We ran r2SCAN+rVV10 on an antipolar Pbca ZrO2 (011) slab in vacuum (12 cation layers) (indexed on a 10.1 × 5.3 × 5.1 Å cell, bare) (remark: not checked against measurements) and found that its surface stress f along the 7.32 Å cell axis (f > 0 for tension) is 5.38 N/m, its tension-positive surface stress at right angles to the cell's 7.32 Å side is -0.54 N/m and its magnitude of the surface shear stress along the 7.32 Å cell edge is 1.57 N/m.